When Hf0.5Zr0.5O2:(La,F) in the polar Pca2₁ phase, 6.25% cation-site La and 3.12% anion-site F (stress-free, one quasi-random Hf15Zr15La2O62F2 cell) is calculated with r²SCAN+rVV10, the mean Bader charge of La is 2.17 e, the mean Bader charge of Hf is 2.73 e, the mean Bader charge of Zr is 2.69 e, the mean Bader charge of O is -1.35 e and the mean Bader charge of F is -0.81 e. We ran RPBE on a single Ti adatom at a close-packed step of Cu(100) (remark: the same calculation in r2SCAN+rVV10 missed its lab check on barriers) and found that its hopping barrier on the upper terrace is 0.456 eV, its hopping barrier along the step's foot is 0.254 eV, its barrier for descending the step by a hop, from its upper edge is 0.940 eV, its Ehrlich-Schwoebel barrier by a hop (descent saddle less terrace saddle) is 0.605 eV, its barrier for descending the step by exchange, from its upper edge is 0.302 eV and its Ehrlich-Schwoebel barrier by exchange (descent saddle less terrace saddle) is -0.033 eV. When gaseous SbH2(NHMe) (name: dihydrido(methylamido)antimony) is calculated with binary-encounter-Bethe (BEB) theory on Hartree-Fock orbitals with an ωB97M-V threshold (remark: not checked against measurements), the peak total electron-impact ionization cross section is 10.7 Å² and the electron energy at the peak of the ionization cross section is 64 eV. We ran r²SCAN-D4//ωB97X-D3(BJ) on the gas-phase dissociative ionization e⁻ + n-C5H12 → CH3CH2CHCH2CH3⁺ + H + 2 e⁻ (parent molecule: pentane) and found that its thermochemical threshold energy at 0 K is 11.06 eV. We ran DLPNO-CCSD(T)/CBS//B3LYP-D4 plus ωB97M-V/SMD solvation on the aqueous cleavage of the Si-C bond of Si(OH)3-C2H5 (a cluster model of a low-k film, as made or after a plasma) by water (3 further explicit waters, in pure water, dissociative path) (remark: this method missed its lab check; no saddle was found, so a constrained structure stands in for it) and found that its Gibbs energy of the second transition state relative to the separated reactants (Si-O forms, 25 °C) is 134.6 kJ/mol. We ran LAK ΔSCF on r²SCAN geometries on an O atom (neighbours Ga at 1.87 Å (which has 4 O), Ga at 1.88 Å (4 O), Zn at 1.99 Å (4 O); 3.12 Å from the defect) at interstitial H (charge -1; as H on metal; nearest metals Ga at 1.5 Å, Zn at 2.7 Å, Ga at 2.8 Å, Ga at 3.0 Å and In at 3.0 Å) in amorphous InGaZnO4 of low density (5.24 g/cm³) (remark: not checked against measurements; a learned potential made the glass; usually not the lowest form at this charge; without the cell's charged background, about 0.2 eV higher per unit of positive charge) and found that its core-level O 1s binding-energy shift (relative to its element's mean in the defect-free film) is 0.22 eV. When an O atom (bonded to 1 In and 3 Zn; 2.85 Å from the defect) at interstitial H (charge -1; as H on metal; nearest metals Zn at 1.6 Å, In at 1.9 Å, Zn at 2.4 Å, Zn at 2.7 Å and In at 2.8 Å) in a-InZnO (In:Zn = 1:1) is calculated with LAK on r²SCAN geometries (remark: such values missed their lab check; a learned potential made the glass; usually not the lowest form at this charge), the quadrupole coupling C_Q of ¹⁷O is 2.47 MHz. When an isolated pair of neutral He and Nb atoms (lowest electronic state found, relative to the separate atoms) is calculated with scalar-relativistic LDA (remark: not checked against measurements), the interaction energy (0.3 Å apart) is 742.6 eV, the interaction energy (0.35 Å apart) is 532.4 eV, the interaction energy (0.4 Å apart) is 387.5 eV, the interaction energy (0.45 Å apart) is 284.7 eV, the interaction energy (0.5 Å apart) is 211.4 eV and the interaction energy (0.6 Å apart) is 121.1 eV. We ran r²SCAN-D4//ωB97X-D3(BJ) on the exchange reaction GeCl4(g) + Al(C2H5)3(g) → GeCl3CH2CH3(g) + Al(C2H5)2Cl(g) (remark: not checked against measurements) and found that its activation enthalpy at 298 K (from separated reactants, singlet path) is 36.0 kJ/mol. When the elementary step cyclo[CH2CH2CH2CH2CH2]* → cyclo[CH2CH2CH2CH2CH]* + H* on the Co/Si-terminated CoSi(100) surface is calculated with rev-vdW-DF2 (remark: this method missed its lab check), the activation barrier from the adsorbed reactant is 0.70 eV and the energy of the transition state relative to the gas-phase reactant is 0.07 eV. When a Ga atom (bonded to 4 O; 3.78 Å from the defect) at an O vacancy holding one H (charge +1; as H on metal; the missing O was bonded to 1 In, 1 Ga and 1 Zn; nearest metals Zn at 1.8 Å, In at 2.2 Å, Ga at 2.7 Å, Zn at 3.3 Å and Zn at 3.7 Å) in amorphous In-Ga-Zn oxide (In:Ga:Zn = 1:3:2) is calculated with r²SCAN (remark: not checked against measurements; a learned potential made the glass; without the cell's charged background, about 0.2 eV higher per unit of positive charge; with the core hole its sign may differ), the initial-state Ga 1s binding-energy shift (relative to its element's mean in the defect-free film) is 0.42 eV and the initial-state Ga 1s binding-energy shift (relative to the same atom without the defect) is 0.09 eV. We ran ωB97M-V//ωB97X-D3(BJ) on gaseous MoO(OMe)2 (name: dimethoxooxomolybdenum) (remark: a ground state's spin is unsure) and found that its Mo 4d share of the orbital emptied by vertical ionization is 69 %, its Mo 5s share of the orbital emptied by vertical ionization is 22 %, its O 2p share of the orbital emptied by vertical ionization is 6 % and its root-mean-square radius of the orbital emptied by vertical ionization is 1.4 Å. We ran optB88-vdW//r²SCAN+rVV10 on the reaction RuCp2 → C10H9Ru* + H* (by C-H scission; RuCp2 = bis(cyclopentadienyl)ruthenium) at a full inhibitor layer of pyridine (bound by pyridine → pyridine*; 2.5 per nm²), less one molecule per cell, on bare Ru(0001) surface (1.57 nm² cell) (remark: not checked against measurements; from a constrained structure, not a true saddle) and found that its transition-state energy (relative to the separated reactants) is -0.48 eV, its activation barrier (from the adsorbed state) is 0.15 eV and its shift of the transition-state energy by the inhibitor (inhibited less uninhibited surface, each at its best site) is 1.08 eV. When gaseous Mo(cod)(CO) (name: carbonyl(1,5-cyclooctadiene)molybdenum) is calculated with ωB97X-D3(BJ), the zero-point energy is 5.194 eV. We ran ωB97M-V/SMD//B3LYP-D4 on the aqueous cleavage of the Hf-O bond of Hf(OH)3-OTi(OH)3 (a cluster model of doped or mixed HfO2) by HF2⁻ (3 further explicit waters, etchant at 1 mol/L, an alternative to the lowest path found, a path on which the metal first binds the new group) (remark: this method missed its lab check; the vibrations don't confirm a saddle; the metal has fewer neighbors than in many solids, so may react far more easily than its film; the metal may hold too few waters; ωB97M-V's barriers on metals are below measured ones; forms with a further bridge, which can be much lower, were left out) and found that its Gibbs energy barrier at 25 °C (largest rise from the reactants or any minimum reached first) is 80.3 kJ/mol. When the pre-reactive complex for the protonolysis reaction RuOF4 + N2H4 → RuO(NH2NH)F3 + HF in the gas phase (singlet) is calculated with PBE0-D3(BJ)//ωB97X-D3(BJ) (remark: not checked against measurements; spin-contaminated), the enthalpy at 298 K relative to the separated reactants is -103.0 kJ/mol.